Simulation summary

With HSE06, we obtain for As2BaMg2 in I4/mmm, No. 139 (on the lattice of BaMg2P2) a calculated E_gap of 1.00 eV. Calculations on tungsten diarsenide in C2/m, No. 12 (+1% biaxial strain in the (001) plane) with CHGNet 0.3.0 (machine-learned potential) (remark: without LO-TO splitting) yield an ω_max(Γ) of 200 cm^-1. With LDA, we obtain for CsCuC2 in P4/mmm a CBM effective mass of 0.41 m_0. Calculations on Ba2Ga4Se5Te3 in Pm, No. 6 with BEEF-vdW yield a heat of formation of -1.00 eV per atom. With HSE06, we obtain for C15 LaRh2 (remark: without LO-TO splitting) an ω_max(Γ) of 237 cm^-1. With evGW0@PBEsol, we obtain for GaAlN2 in Pmmn (-2% biaxial strain in the (100) plane) a calculated E_gap of 3.81 eV. With vdW-DF3-opt1, we obtain for CuHg2InTe4 in Cm a heat of formation of -0.12 eV per atom. Calculations on SrMgZn2Ga2 in P-3m1 with r²SCAN yield an electrical resistivity at 300 K of 19.7 μΩ-cm. With MS-B86bl, we obtain for TiMo5Ge2 in P-4m2 a heat of formation of -0.31 eV per atom. With PBEsol+D3(BJ), we obtain for orthorhombic copper germanate (-1% uniaxial strain along [010]) (remark: not the ground state) a maximum atom-resolved spin moment of 0.584 μ_B. Calculations on Al6CaPd in P4/mmm, No. 123 with HISS yield a V/N of 19.2 Å³/atom. Calculations on CuNbO6V in P1, No. 1 with M05 yield a calculated E_gap of 4.03 eV.